Task: estimate the r²SCAN+rVV10 result for amorphous Si77La23 oxide (remark: a learned potential made the glass; this method failed its lab check; its conductivities tend to be low).
Answer: Allen-Feldman thermal conductivity at 300 K 0.684 W/(m K) and thermal diffusivity at 300 K 0.374 mm²/s

Task: estimate the r²SCAN with HSE06's shift result for amorphous Ge–Te–Se (39 at.% Ge, 40 at.% Te and 21 at.% Se) (remark: a learned potential made the glass).
Answer: refractive index at 1550 nm 4.079

Q: What does r²SCAN+rVV10 give for amorphous Zr0.63Al0.37Ox (remark: a learned potential made the glass)?
A: The electronic dielectric constant is 4.08 and the static dielectric constant is 18.8.

Task: estimate the r²SCAN+rVV10 result for amorphous BiAlTeOx (Bi:Al:Te = 13:8:79) (remark: a learned potential made the glass; this method failed its lab check; its conductivities tend to be low).
Answer: Allen-Feldman thermal conductivity (600 K) 0.574 W/(m K)